[HSE06] Yb-doped monoclinic Hf0.5Zr0.5O2 (P21/c) with Yb on 18.8% of cation sites and charge-compensating vacancies on 4.69% of O sites, unstressed, disorder represented by a single Hf13Zr13Yb6O61 quasirandom cell (remark: not checked against measurements; the monoclinic phase is strongly distorted): ε∞ (mean) = 4.19
[PBEsol] (In, Nb) co-doped monoclinic ZrO2 (P21/c) with 6.25% In and 6.25% Nb on the cation sites, unstressed, disorder represented by a single Zr28In2Nb2O64 quasirandom cell (remark: not checked against measurements): ε∞ (mean) = 5.39
[r2SCAN+rVV10] t-ZrO2 (space group P42/nmc) co-doped with 6.25% Y and 6.25% Ga on cation sites plus 3.12% compensating V_O per O site, unstressed, disorder represented by a single Zr28Y2Ga2O62 quasirandom cell (remark: not checked against measurements): ε∞ (mean) = 4.95
[r2SCAN] t-HfO2 (space group P42/nmc) co-doped with 6.25% La and 6.25% Sc on cation sites plus 3.12% compensating V_O per O site, unstressed, disorder represented by a single Hf28La2Sc2O62 quasirandom cell (remark: not checked against measurements; the tetragonal cell is distorted, and is tetragonal only on average): ε∞ (mean) = 4.69